Computed values

formula & space group & system & functional & remark & result \\
\hline
hexagonal close-packed titanium & - & Ga at a substitutional site, 5.56% Ga & BLYP & - & mean density of states in a window of roughly ±0.4 eV centred on E_F 1.359 states/eV per atom \\
Mg2IrCu3 & R-3m & neutral Ir on the Mg site, 24-atom cell, from the pure elements & vdW-DF2 & doubtful: it includes the strain energy of another functional's geometry & E_f 1.18 eV \\
Te (tellurium) & Pm-3m & - & DFT-HSE06 & - & mean density of states in a window of roughly ±0.4 eV centred on E_F 0.507 states/eV per atom \\
La2YB6 & R-3m & - & DFT-PBEsol & - & crystallographic density D_x 6.159 g/cm3; average nearest-neighbour interatomic distance 2.134 Å; a 5.703 Å; c 12.39 Å; mean nearest-neighbour (NN) distance of yttrium for a coordination number of 12 2.791 Å; mean nearest-neighbour (NN) distance of lanthanum for a coordination number of 12 2.816 Å \\